Computed values

rutile germanium oxide (001) surface (No. 136), 7.2 Å thin film by PBEsol+D3(BJ) => electron affinity χ 6.3 eV
Pt3Te2SSe3, sheet by DFT (PBEsol) (remark: doubtful) => electron affinity χ 4.0 eV
AlB2N3 (100) surface (No. 44), 4.1 Å thin film by DFT-LDA => electron affinity χ 4.7 eV
W3S5Te (No. 8), two-dimensional (2D) nanosheet, layer count 1 by PBE+D3(BJ) (remark: doubtful) => electron affinity χ 3.4 eV